First-principles data

TaN (P-6m2) (WC structure, (0001) biaxial tension, equal in-plane strains, zero out-of-plane normal stress) was studied in r²SCAN, where its stiffness of the softest long-wavelength acoustic wave (at 10% biaxial strain) equals 96.9 GPa and its stiffness of the softest long-wavelength acoustic wave (at 14% biaxial strain) equals 48.8 GPa. Ta (Im-3m) (relaxed shear on the (112) plane in the [-1-11] direction at a fixed hydrostatic pressure of −2 GPa, stress and strain measured from equilibrium at that pressure) was studied in r²SCAN, where its stiffness of the softest long-wavelength acoustic wave (at 10.5% shear strain) equals 28.0 GPa and its stiffness of the softest long-wavelength acoustic wave (at 14% shear strain) equals 13.7 GPa. GaN (P63mc) (wurtzite phase, under uniaxial tensile stress in the [2-1-13] direction) was studied in r²SCAN, where its stiffness of the softest long-wavelength acoustic wave (at 17.5% tensile strain) equals 41.3 GPa. Within r²SCAN, TiN (Fm-3m) (sheared along [-1-12] on (111), cell otherwise free to relax) is found to have a stiffness of the softest long-wavelength acoustic wave (at 14% shear strain) of 108.0 GPa. Within GGA-PBEsol, Fe (Im-3m) (sheared along [100] on (001), cell otherwise free to relax) is found to have a stiffness of the softest long-wavelength acoustic wave (at 17.5% shear strain) of 8.3 GPa. Within r²SCAN, HfO2 (P21/c) (monoclinic baddeleyite phase, a < b < c, β = 100°, strained along the (010) normal, all other strain components zero) is found to have a stiffness of the softest long-wavelength acoustic wave (at 7.5% tensile strain) of 33.8 GPa. Within r²SCAN, ZrB2 (P6/mmm) (AlB2 structure, sheared on the (11-20) plane in the [0001] direction, all other stresses zero) (remark: past the first instability in r2SCAN) is found to have a stiffness of the softest long-wavelength acoustic wave (at 24.5% shear strain) of 57.3 GPa. Si3N4 (P63/m) (β-Si3N4 type, under purely uniaxial compressive stress along [0001]) was studied in r²SCAN, where its stiffness of the softest long-wavelength acoustic wave (at 10% compressive strain) equals 19.0 GPa. Within r²SCAN, Ir (Fm-3m) (under [221] uniaxial tensile stress) (remark: past the first instability in r2SCAN) is found to have a stiffness of the softest long-wavelength acoustic wave (at 7.5% tensile strain) of 70.4 GPa and a stiffness of the softest long-wavelength acoustic wave (at 8.8% tensile strain) of 37.2 GPa. LiTaO3 (R3c) (LiNbO3-type phase, stretched in the [10-1-1] direction under uniaxial stress conditions) was studied in r²SCAN, where its stiffness of the softest long-wavelength acoustic wave (at 7.5% tensile strain) equals 18.7 GPa. Within r²SCAN, Ge (Fd-3m) (uniaxial tension along [100] superimposed on a constant hydrostatic pressure of 4 GPa, other stress components relaxed, stress and strain relative to the hydrostatic state) is found to have a stiffness of the softest long-wavelength acoustic wave (at 22.5% tensile strain) of 5.9 GPa. C (Fd-3m) (in shear on (110) along [001], other stresses relaxed) was studied in r²SCAN, where its stiffness of the softest long-wavelength acoustic wave (at 17.5% shear strain) equals 239.0 GPa.